crystal; space group; theory; result
orthorhombic CdZn2BeTe4; Pmc21; G0W0@r2SCAN (with r2SCAN's spin-orbit coupling added); "theoretical min. direct gap (G0W0, incl. SOC) 2.58 eV; lowest direct bandgap relative to the fundamental bandgap (one-shot GW with spin-orbit interaction) 0.00 eV"
tetragonal Cs2NaCaH5; I4mm; G0W0@r2SCAN (with r2SCAN's spin-orbit coupling added); "theoretical min. direct gap (G0W0, incl. SOC) 4.10 eV; lowest direct bandgap relative to the fundamental bandgap (one-shot GW with spin-orbit interaction) 0.00 eV"
orthorhombic potassium metazirconate (K2ZrO3); Pnma; G0W0@r2SCAN (with r2SCAN's spin-orbit coupling added); "theoretical min. direct gap (G0W0, incl. SOC) 6.10 eV; lowest direct bandgap relative to the fundamental bandgap (one-shot GW with spin-orbit interaction) 0.00 eV"
triclinic Ti2W8Se13S16; P-1; G0W0@r2SCAN (with r2SCAN's spin-orbit coupling added); "theoretical min. direct gap (G0W0, incl. SOC) 1.14 eV; lowest direct bandgap relative to the fundamental bandgap (one-shot GW with spin-orbit interaction) 0.18 eV"
Li3Zn2Be2Al3S10; P21; G0W0@r2SCAN (with r2SCAN's spin-orbit coupling added); "theoretical min. direct gap (G0W0, incl. SOC) 5.38 eV; lowest direct bandgap relative to the fundamental bandgap (one-shot GW with spin-orbit interaction) 0.00 eV"
HfGe2O6; C2/c; G0W0@r2SCAN (with r2SCAN's spin-orbit coupling added); "theoretical min. direct gap (G0W0, incl. SOC) 6.98 eV; lowest direct bandgap relative to the fundamental bandgap (one-shot GW with spin-orbit interaction) 0.03 eV"
monoclinic TaSbO4; Cc; G0W0@r2SCAN (with r2SCAN's spin-orbit coupling added); "theoretical min. direct gap (G0W0, incl. SOC) 4.32 eV; lowest direct bandgap relative to the fundamental bandgap (one-shot GW with spin-orbit interaction) 0.13 eV"
rock-salt MgSe; Fm-3m; G0W0@r2SCAN (with r2SCAN's spin-orbit coupling added); "theoretical min. direct gap (G0W0, incl. SOC) 4.16 eV; lowest direct bandgap relative to the fundamental bandgap (one-shot GW with spin-orbit interaction) 0.76 eV"
trigonal Ag3ScI6; P31m; G0W0@r2SCAN (with r2SCAN's spin-orbit coupling added); "theoretical min. direct gap (G0W0, incl. SOC) 3.57 eV; lowest direct bandgap relative to the fundamental bandgap (one-shot GW with spin-orbit interaction) 0.01 eV"
AsS2; C2221; G0W0@r2SCAN (with r2SCAN's spin-orbit coupling added); "theoretical min. direct gap (G0W0, incl. SOC) 3.06 eV; lowest direct bandgap relative to the fundamental bandgap (one-shot GW with spin-orbit interaction) 0.05 eV"
rhombohedral tricalcium divanadate (Ca3V2O8); R-3m; G0W0@r2SCAN; "theoretical min. direct gap (G0W0, incl. SOC) 6.09 eV; lowest direct bandgap relative to the fundamental bandgap (one-shot GW with spin-orbit interaction) 0.25 eV"
rhombohedral BiAl(BO3)2; R-3c; G0W0@r2SCAN (with r2SCAN's spin-orbit coupling added); "theoretical min. direct gap (G0W0, incl. SOC) 5.40 eV; lowest direct bandgap relative to the fundamental bandgap (one-shot GW with spin-orbit interaction) 0.02 eV"
Li2Ca2MgSn2Te6; R3m; G0W0@r2SCAN (with r2SCAN's spin-orbit coupling added); "theoretical min. direct gap (G0W0, incl. SOC) 1.07 eV; lowest direct bandgap relative to the fundamental bandgap (one-shot GW with spin-orbit interaction) 0.00 eV"
monoclinic Bi3Sb2I2F13; Cc; G0W0@r2SCAN (with r2SCAN's spin-orbit coupling added); "theoretical min. direct gap (G0W0, incl. SOC) 4.01 eV; lowest direct bandgap relative to the fundamental bandgap (one-shot GW with spin-orbit interaction) 0.40 eV"
triclinic Zn4Be3H4Te5; P1; G0W0@r2SCAN (with r2SCAN's spin-orbit coupling added); theoretical min. direct gap (G0W0, incl. SOC) 2.96 eV
Sr3PbSe3S; Pm-3m; G0W0@r2SCAN (with r2SCAN's spin-orbit coupling added); "theoretical min. direct gap (G0W0, incl. SOC) 1.08 eV; lowest direct bandgap relative to the fundamental bandgap (one-shot GW with spin-orbit interaction) 0.00 eV"
orthorhombic LiAl7As6S2; Pmc21; G0W0@r2SCAN (with r2SCAN's spin-orbit coupling added); "theoretical min. direct gap (G0W0, incl. SOC) 3.01 eV; lowest direct bandgap relative to the fundamental bandgap (one-shot GW with spin-orbit interaction) 0.09 eV"
orthorhombic silver tetrachloropalladate(II) (Ag2PdCl4); Cmce; G0W0@r2SCAN (with r2SCAN's spin-orbit coupling added); "theoretical min. direct gap (G0W0, incl. SOC) 2.73 eV; lowest direct bandgap relative to the fundamental bandgap (one-shot GW with spin-orbit interaction) 0.20 eV"
triclinic Ca7Bi2S10; P1; G0W0@r2SCAN (with r2SCAN's spin-orbit coupling added); "theoretical min. direct gap (G0W0, incl. SOC) 2.46 eV; lowest direct bandgap relative to the fundamental bandgap (one-shot GW with spin-orbit interaction) 0.00 eV"
tetragonal CsZnIn2As3; P42/mmc; G0W0@r2SCAN (with r2SCAN's spin-orbit coupling added); "theoretical min. direct gap (G0W0, incl. SOC) 0.35 eV; lowest direct bandgap relative to the fundamental bandgap (one-shot GW with spin-orbit interaction) 0.00 eV"
hexagonal Li2TaNbO4; P-6m2; G0W0@r2SCAN (with r2SCAN's spin-orbit coupling added); "theoretical min. direct gap (G0W0, incl. SOC) 2.26 eV; lowest direct bandgap relative to the fundamental bandgap (one-shot GW with spin-orbit interaction) 0.00 eV"
CdBe4Te5; Imm2; G0W0@r2SCAN (with r2SCAN's spin-orbit coupling added); "theoretical min. direct gap (G0W0, incl. SOC) 2.66 eV; lowest direct bandgap relative to the fundamental bandgap (one-shot GW with spin-orbit interaction) 0.10 eV"
BeGaAsTe; R3m; G0W0@r2SCAN (with r2SCAN's spin-orbit coupling added); "theoretical min. direct gap (G0W0, incl. SOC) 1.79 eV; lowest direct bandgap relative to the fundamental bandgap (one-shot GW with spin-orbit interaction) 0.00 eV"
trigonal GaSiCN; P3m1; G0W0@r2SCAN (with r2SCAN's spin-orbit coupling added); "theoretical min. direct gap (G0W0, incl. SOC) 4.39 eV; lowest direct bandgap relative to the fundamental bandgap (one-shot GW with spin-orbit interaction) 0.00 eV"